First-principles data

cubic Y2AuZn (110) surface [Fm-3m], film thickness 5.0 Å by PET-MAD-S 1.6 (machine-learned potential) => surface energy σ 1.06 J m⁻²
rhombohedral Sc5C (11-20) surface [R-3m], film thickness 9.8 Å by HSE (remark: doubtful: it includes the strain energy of another functional's geometry) => surface energy σ 1.51 J m⁻²
rhombohedral MoPd3 (11-20) surface [R-3m], film thickness 5.5 Å by vdW-DF-cx (remark: doubtful: it includes the strain energy of another functional's geometry) => surface energy σ 2.30 J m⁻²
tetragonal TiTaMo2 (110) surface [P4mm], film thickness 6.7 Å by mBEEF (remark: doubtful: it includes the strain energy of another functional's geometry) => surface energy σ 2.61 J m⁻²
tetragonal MgRu2Ge2 (100) surface [I4/mmm], film thickness 8.4 Å by WC (remark: doubtful: it includes the strain energy of another functional's geometry) => surface energy σ 1.82 J m⁻²
rhombohedral BaPdNiZn (11-20) surface [R3m], film thickness 8.6 Å by HSE (remark: doubtful: it includes the strain energy of another functional's geometry) => surface energy σ 0.81 J m⁻²
monoclinic B3PAsSb (010) surface [Cm], film thickness 8.5 Å by MS1 (remark: doubtful: it includes the strain energy of another functional's geometry) => surface energy σ 1.41 J m⁻²
monoclinic TaNb2Al9 (110) surface [C2/m], film thickness 10.5 Å by r²SCAN => surface energy σ 2.25 J m⁻²
orthorhombic Cu2In (001) surface [Cmcm], film thickness 10.7 Å by GGA-PBEsol => surface energy σ 1.09 J m⁻²
tetragonal TiZn (101) surface [P4/mmm], film thickness 4.5 Å by PET-MAD-S 1.6 (machine-learned potential) => surface energy σ 1.89 J m⁻²
orthorhombic NaAgN2O4 (100) surface [Fdd2], film thickness 9.6 Å by CHGNet 0.3.0 (machine-learned potential) => surface energy σ 0.16 J m⁻²
rhombohedral CsBr3 (cesium tribromide) [R-3m], (11-20) facet, film thickness 9.6 Å by HSE => surface energy σ 0.06 J m⁻²
trigonal InZnVF6 (11-20) surface [P312], film thickness 8.0 Å by GGA-PBEsol => surface energy σ 0.38 J m⁻²
Pd7Ag6 [R-3m], (10-11) surface, 4.4 Å film by HSE (remark: doubtful: it includes the strain energy of another functional's geometry) => surface energy σ 1.06 J m⁻²
tetragonal WNi2Cu (110) surface [P4/mmm], film thickness 7.5 Å by WC (remark: doubtful: it includes the strain energy of another functional's geometry) => surface energy σ 2.71 J m⁻²
MnP-type iridium monosilicide (110) surface [Pnma], film thickness 9.8 Å by r2SCAN+D3(BJ) (remark: doubtful: it includes the strain energy of another functional's geometry) => surface energy σ 2.65 J m⁻²
rhombohedral Mg4NiAu2 (10-10) surface [R-3m], film thickness 5.2 Å by r2SCAN+rVV10 => surface energy σ 1.31 J m⁻²
monoclinic Tl2HfSe3 (010) surface [P21/m], film thickness 7.9 Å by r²SCAN => surface energy σ 0.31 J m⁻²
orthorhombic CrRu2 (100) surface [Pnma], film thickness 7.7 Å by rev-vdW-DF2 (remark: doubtful: it includes the strain energy of another functional's geometry) => surface energy σ 3.33 J m⁻²
trigonal SrNi2F6 (11-20) surface [P-31m], film thickness 7.8 Å by SevenNet-0 (machine-learned potential) => surface energy σ 0.62 J m⁻²
orthorhombic In2SnTeO8 (100) surface [Cmmm], film thickness 10.0 Å by MACE-MPA-0 (machine-learned potential) => surface energy σ 1.34 J m⁻²
ScNi2Zn [P4/mmm], (110) surface, 8.8 Å film by r²SCAN => surface energy σ 1.27 J m⁻²
rhombohedral BaCu2In (11-20) surface [R-3m], film thickness 4.5 Å by rev-vdW-DF2 (remark: doubtful: it includes the strain energy of another functional's geometry) => surface energy σ 0.77 J m⁻²
tetragonal HfRh2Al5 (100) surface [I4/mmm], film thickness 6.1 Å by optPBE-vdW (remark: doubtful: it includes the strain energy of another functional's geometry) => surface energy σ 1.85 J m⁻²